With GLLB-SC, we obtain for Mg₅HgSTe₂Se₃ in Cm, monoclinic a harmonic mean of the directional hole effective masses of 0.597 m₀.

With HSEsol, we obtain for a (010) slab of HfVO₄ in Cmmm, orthorhombic (t_film = 6.6 Å) a theoretical Eg of 1.53 eV.

With HSE06+D3(BJ), we obtain for an isolated sheet of 4H-SnS₂ in P6₃mc, hexagonal (thickness of 4 layers) a theoretical minimum vertical band gap of 2.364 eV. In the lab, bulk SnS2 (CdI2 type (C6), P-3m1) shows a smallest direct gap of 2.88 eV (direct transition, optical absorption).

Calculations on a (110) slab of TiSnSe₄ in Imma, orthorhombic (t_film = 10.6 Å) with PET-OMat-S (machine-learned potential) yield an E_surf of 0.20 J/m2.

Calculations on the (001) surface of TiNbN2 in I41/amd (8.7 Å film) with DFT-PBE yield a WF of 2.91 eV.

With DFT (LDA), we obtain for MoWV2O8 in P1 (remark: doubtful: it includes the strain energy of another functional's geometry) a heat of formation of -2.52 eV atom⁻¹.

With DFT (LDA), we obtain for Zr₂HfTiO₈ in Immm, orthorhombic a heat of formation of -3.72 eV atom⁻¹.

With DFT-PBE, we obtain for a neutral Cd-on-Te antisite (CdTe) (next to 1 Cd and 3 Zn) in CdZnTe₂ in R3m, rhombohedral (28-atom host supercell) (remark: doubtful) a net magnetic moment of the simulation cell (spin only) of 0.500 Bohr magnetons and a maximum local spin moment of 0.030 Bohr magnetons.

Calculations on AsTaO₄ in Pc, monoclinic with HSE06@PBE yield a theoretical Eg of 4.14 eV.

Calculations on a neutral missing O atom (VO) (next to 2 Cu) in Ba₂CuO₃ in Immm, orthorhombic (30-atom supercell, elemental reference states) with MACE-MPA-0 (machine-learned potential) yield an E_form of 1.92 eV.

Calculations on a (010) slab of RbAuI₃ in C2/m, monoclinic (t_film = 11.8 Å) with DFT-PBEsol yield an electron affinity of 5.08 eV.

Calculations on Fe3Sn in Fm-3m with RPBE yield a theoretical Eg of 0.00 eV.